Simulation summary

Y5Ga3Ge (#8) was studied in r2SCAN, where its V/N equals 24.5 Å3/atom.
Within PET-MAD-S 1.6 (machine-learned potential), Ta8CuAuAl2 (P422) is found to have a V/N of 17.0 Å3/atom.
MgZr2Ir3 (#123) was studied in PET-OMat-S (machine-learned potential), where its V/N equals 17.3 Å3/atom.
Y3PS2 (#164) was studied in r2SCAN, where its V/N equals 21.7 Å3/atom.